Simulation summary

Calculations on the reaction O-Zr(C5H5)(NMe2)2* + H2O + H2O → O-Zr(C5H5)(NMe2)(OH)* + HNMe2 + H2O (co-reactant's ligand exchange; following O-H* + ZrCp(NMe2)3 → O-Zr(C5H5)(NMe2)2* + HNMe2; the grafted Zr is bonded to one O of the surface) on alpha-cristobalite SiO<sub>2</sub> (101) surface, single silanol coverage 4.9 /nm² (1.63 nm² supercell) with HSE06-D3(BJ)//r2SCAN+rVV10 (remark: not checked against measurements) yield an energy of co-adsorbing both molecules ahead of reaction (negative when bound) of -1.34 eV, an energy change on going from the separated reactants to the separated products of -0.47 eV, an energy change from the separated reactants to the separated products, at the energetically preferred site found of -0.54 eV, an energy change from separated reactants to products still adsorbed on the surface of -1.36 eV and an energy required to desorb both gaseous products of 0.88 eV.